crystal	symmetry	system	functional	rough proportion of the projected density of states (PDOS) at the Fermi energy due to tantalum [%]	rough proportion of the projected density of states (PDOS) at the Fermi energy due to carbon [%]	rough proportion of the projected density of states (PDOS) at the Fermi energy due to hydrogen [%]
TaC	Fm-3m	randomly placed H atoms on C sites, 5.8 per 100 lattice sites, or 12% of the C sites	r2SCAN on PBEsol geometries	86	14	0.0